Computed values

## aluminum nitride, substitutional O on the N site adjacent to substitutional Y on the Al site, charge state -1, C1 symmetry, close to Cs
r2SCAN results
mean O–Al distance (defect O to 2 Al neighbours): 1.767 Å
total magnetic moment (spin contribution): 0 Bohr magnetons